AlP (aluminum phosphide) (No. 216), slip by 1/2[1-10] on (111), glide set by PBEsol on r²SCAN geometries (remark: not checked against measurements) → γ$_{us}$ (normal and lateral relaxation) 1423 mJ/m²
gaseous MoO2Br2, 10 Pa in 100 Pa of N2 by unimolecular rate theory on PBE0-D3(BJ) (remark: the same calculation in ωB97M-V missed its lab check on main-group rates) → decadic logarithm of the maximum total rate coefficient for single-step unimolecular decomposition in s⁻¹ at 100 °C -32.3, decadic logarithm of the maximum total rate coefficient for single-step unimolecular decomposition in s⁻¹ at 200 °C -22.4, decadic logarithm of the maximum total rate coefficient for single-step unimolecular decomposition in s⁻¹ at 300 °C -16.1, decadic logarithm of the maximum total rate coefficient for single-step unimolecular decomposition in s⁻¹ at 400 °C -11.7
surface Ca vacancy on Ca/Si-terminated CaSi(001) (CrB structure), ideal bulk-truncated surface by PBEsol + transition-state theory with r²SCAN vibrations (remark: the same calculation in r2SCAN missed its lab check on pure metals' adatoms; its lowest form is Si vacancy plus Si on Ca's site; a lower path may exist; may not be converged with the cell's size; this ideal face wouldn't be stable in equilibrium) → log10 of the surface mass-transport diffusivity δD (cm³/s) at 100 °C across [100], stoichiometric crystal -54.0, log10 of the surface mass-transport diffusivity δD (cm³/s) at 300 °C across [100], stoichiometric crystal -38.1, log10 of the surface mass-transport diffusivity δD (cm³/s) at 400 °C across [100], stoichiometric crystal -33.7
reaction OH* → H* + O* on Si-terminated tetragonal MoSi2(112) precovered with 7.3 O per nm², 1.24 nm² surface supercell by optB88-vdW//rev-vdW-DF2 (remark: the same calculation in rev-vdW-DF2 missed its lab check on clean surfaces' barriers; the surface itself rearranges; the layer rearranges into a lower form than its reference; the layer has a lower arrangement that the search missed; counts from the reactant's rearranged layer; may include a further rebuilding of the surface) → intrinsic activation energy of the surface step, from the adsorbed reactant 0.42 eV, E$_{a}$ of the reverse step, with the products adsorbed apart as the reference 1.62 eV
a single Cu adatom on Nb(110) by r²SCAN+rVV10 (remark: this method missed its lab check on metal adatoms) → adsorption energy relative to the free atom (negative = bound) -3.748 eV
Zn at the Σ19 (116)[1-10] symmetric tilt grain boundary in bcc Mo, one solute atom per 0.61 nm² by r²SCAN (remark: only its sign was checked against measurements) → effect of solute on work of separation, per solute atom, Rice-Wang (positive = cohesion-enhancing, negative = embrittling), ground-state solute site on either fracture surface -0.82 eV, work of separation with solute minus that without, per area (solute at the most stable site of either fracture surface) -0.21 J/m²
indium-doped wurtzite AlN (25% of cation sites) with dopants filling consecutive basal planes in turn, Al$_{36}$In$_{12}$N$_{48}$ cell at its equilibrium lattice parameters by GGA-PBEsol → piezoelectrically stiffened longitudinal sound velocity along the c axis 8.99 km/s
gas-phase reaction Rh(iPr-amd)3 + NH3 → Rh(NH2)(iPr-amd)2 + HiPr-amd, iPr-amd: N,N'-diisopropylacetamidinato by transition-state theory on PBE0-D3(BJ) (remark: not checked against measurements; the saddle lies below the separated products; the barrier from the reactants' complex may be much higher) → log10 of the effective first-order rate constant in s⁻¹ for 100 Pa of coreactant at 200 °C -2.7, log10 of the effective first-order rate constant in s⁻¹ for 100 Pa of coreactant at 300 °C -0.2, log10 of the effective first-order rate constant in s⁻¹ for 100 Pa of coreactant at 400 °C 1.0
4H-SiC (P63mc), B on Si's site next to a vacancy of C, on the hexagonal site of C and the quasi-cubic site of Si, net spin 1 μB at charge 0 and 0 μB at charge -1 by DD-r²SCAN (remark: such barriers missed their lab check, and real ones can be far lower) → ΔE$_{b}$ for electron capture, q = 0 (classical, from potential energy curves along the configuration coordinate) 0.06 eV, Marcus barrier for electron capture in charge state 0 0.01 eV
the aqueous cleavage of the Si-Si bond of SiH2(OH)-SiH2BH3⁻ (a cluster model of boron-doped silicon) by HF, 3 further explicit waters, etchant at 1 mol/L, associative path by ωB97M-V/C-PCM//B3LYP-D4 (remark: this method missed its lab check) → largest free energy barrier at 25 °C measured from the reactants or any preceding minimum 140.2 kJ mol⁻¹, common logarithm of the transition-state theory (TST) rate per bond per second in 1 molar etchant at 25 °C -11.8
InGaZnO$_{4}$ (IGZO) (No. 10), Mg–F defect pair (Mg$_{\mathrm{Zn}}$–F$_{\mathrm{i}}$), row-ordered Ga/Zn, q = 0, S = 1/2, approximately C1 symmetry by PBEsol on HSE06 geometries (remark: a lower, rearranged state exists) → integrated spin density summed over all F sites 0.04 electrons, integrated spin density summed over all Ga sites -0.01 electrons, integrated spin density summed over all In sites 0.00 electrons, integrated spin density summed over all Mg sites 0.00 electrons, integrated spin density summed over all O sites 0.93 electrons, integrated spin density summed over all Zn sites 0.03 electrons
wurtzite AlN doped with 45.8% Sc on the cation sites, 0 GPa, one Al$_{26}$Sc$_{22}$N$_{48}$ quasirandom supercell, spatially uniform +P to −P switching through P6_3/mmc by r²SCAN+rVV10 (remark: this method missed its lab check; real films switch at far lower fields) → intrinsic coercive field for forward switching, from the steepest slope of the energy path 5.0 MV/cm, intrinsic switching field from the maximum slope of the energy path, backward 5.7 MV/cm
vitreous GeS$_{2}$, reaction Ge-S + H2O → Ge-OH + H-S of one molecule with one Ge-S bond, for the bond with the lowest-energy transition state found by rev-vdW-DF2 on r²SCAN+rVV10 geometries (remark: barely checked against measurements; a learned potential made the glass; probably about 0.2 eV too low, to judge by coupled cluster on molecules; the attacked bond doesn't fully break) → activation energy E$_{a}$ from the lowest-energy pre-reaction state at the bond 1.04 eV
removal of one fluorine atom from an isolated AgF$_{2}$ molecule to leave AgF by CCSD(T)//ωB97X-D3(BJ) (remark: not checked against measurements) → bond dissociation energy at 0 K 1.92 eV
intermediate of the gas-phase ligand exchange Rh(Me-amd)(CO)2 + BH3 → RhH(CO)2 + BH2N(C(CH3)(NCH3))(CH3), singlet, with both the old and the new bonds; Me-amd: N,N'-dimethylacetamidinate by ωB97X-D3(BJ) → Rh–N distance (bond broken in the reaction) 2.06 Å, Mayer bond order of the reaction's scissile Rh–N bond 0.38, B–H distance (bond broken in the reaction) 1.29 Å, Mayer bond order of the reaction's scissile B–H bond 0.71, Rh-H internuclear distance for the bond formed in going from reactants to products 1.88 Å, Rh-H MBO (bond formed on reaction) 0.27
CoSi$_{2}$ (cobalt disilicide) (No. 225), free-standing 0.61 nm thick (111) film, 6-atomic-layer slab, both surfaces Si-terminated, unrelaxed spacing of 0.77 Å to the subsurface Co layer, ordered O adlayer (8.2 atoms/nm²) on the top surface, T = 300 K, transport along [10$\bar{1}$] by r²SCAN (remark: not checked against measurements) → ballistic conductance per unit width at E − E$_{F}$ = -0.2 eV 4.74 G₀/nm, ballistic conductance per unit width at E − E$_{F}$ = -0.1 eV 6.22 G₀/nm, ballistic conductance per unit width at E − E$_{F}$ = +0.1 eV 5.35 G₀/nm, ballistic conductance per unit width at E − E$_{F}$ = +0.2 eV 4.81 G₀/nm
disordered RuO2 layer on Ru(0001), with 3.8 OH per nm² (a model of ruthenium's native oxide), reaction O-H* + RuO4 → O* and (RuO4·H)*, 1.57 nm² cell by RPBE//r²SCAN+rVV10 (remark: not checked against measurements; its electronic state is in doubt; one patch of a glass that a learned potential made; other bonds change too) → ΔE, separated reactants → adsorbed products 1.44 eV
free-standing ($\bar{1}$01) slab of monoclinic (P21/c) ZrO$_{2}$ with 8 cation layers, HF uptake: 3 per 35 Å² per face by r²SCAN+rVV10 (remark: not checked against measurements) → eff. coordination no., cation layer 1 from the surface, avg. of both faces 6.4, eff. coordination no., cation layer 2 from the surface, avg. of both faces 6.5, eff. coordination no., cation layer 3 from the surface, avg. of both faces 6.6, eff. coordination no., cation layer 4 from the surface, avg. of both faces 6.7
substrate-free HfO$_{2}$ film with a thickness of 6 cation layers, cut parallel to the (111) plane of the polar Pca21 crystal, 1 by 2 cell, polar axis c, positive face takes up 2 OH⁻ and negative face an equal number of H⁺ per 90 Å² cell by r²SCAN+rVV10 (remark: not checked against measurements; sensitive to the arrangement of H; the k-mesh can miss a band edge) → depth of the bulk conduction band minimum below the vacuum level of the positive polar face 1.89 eV, EA (bulk band edge, negative polar face) 1.52 eV
Cl atom transfer from adsorbed AlCl2F to the Al-terminated Al3Ti(110) surface, leaving AlClF* by optB88-vdW//rev-vdW-DF2 (remark: the same calculation in rev-vdW-DF2 missed its lab check) → intrinsic activation energy of the surface step, from the adsorbed reactant 0.31 eV, transition-state energy referenced to the vapor-phase reactant -1.82 eV
gas-phase electron-impact dissociative ionization e + ReOBr → ReO⁺ + Br + 2e by B2GP-PLYP-D3(BJ)//ωB97X-D3(BJ) (remark: not checked against measurements; a ground state's spin is unsure) → thermochemical threshold E$_{th}$(0 K) 12.99 eV
the reaction Ru(chd)(CO)3* + O* → Ru(cyclo[CH2CHCHCHCHCH])(CO)3* + OH* on Ru(0001), chd: 1,3-cyclohexadiene by optB88-vdW//rev-vdW-DF2 (remark: the same calculation in rev-vdW-DF2 missed its lab check) → E$_{act}$ vs. separately adsorbed reactants 1.75 eV
amorphous Si$_{3}$N$_{4}$ bearing 4.3 NH$_{2}$ groups and 4.3 NH groups per square nanometer, surface N atom (bonded to H and 2 Si; donating an H bond to N; 2.2 Å below the surface's top heavy atom; one of 5 alike) by r²SCAN ΔSCF on r²SCAN+rVV10 geometries (remark: its lab check passed, but had no case like this; one small patch, and a learned potential made the glass; the surface is metastable, as it has a lower form) → N 1s photoelectron peak position on a vacuum-referenced binding-energy scale calibrated with one experimental line 401.38 eV, N 1s chemical shift referenced to the substrate's own N 1s line 0.36 eV, initial-state contribution to the N 1s core-level shift relative to the substrate peak 0.12 eV, ΔBE_final(N 1s) vs. substrate peak 0.24 eV
oxidation by aqueous HOCl of the Si–Si bond in silicon modeled as a Si(OH)$_{3}$–SiH$_{3}$ cluster, 3 additional explicit water molecules, 1 M etchant, single-step oxidation by LC-ωPBE-D3(BJ)/SMD//B3LYP-D4 (remark: this method missed its lab check) → largest free energy barrier at 25 °C measured from the reactants or any preceding minimum 78.5 kJ mol⁻¹, common logarithm of the transition-state theory (TST) rate per bond per second in 1 molar etchant at 25 °C -1.0